amorphous InGaZnO4 with 6.9 OH per nm², reaction O-H* + GaMe3 → O-GaMe2* + CH4 (first ligand exchange), 1.16 nm² cell by r2SCAN+rVV10 (remark: one patch of a glass that a learned potential made; charges from the smooth valence density) -> q_Bader(reacting H) at the TS 0.43 e, q_Bader(reacting Ga) at the TS 1.42 e, q_Bader(reacting C) at the TS -0.45 e
the gas-phase ligand exchange MnCp2 + Al(CH3)3 → Mn(CH3)Cp + Al(CH3)2Cp by r2SCAN-D4//ωB97X-D3(BJ) (remark: not checked against measurements; a ground state's spin is unsure) -> H(products) − H(reactants) at 298 K 49.0 kJ/mol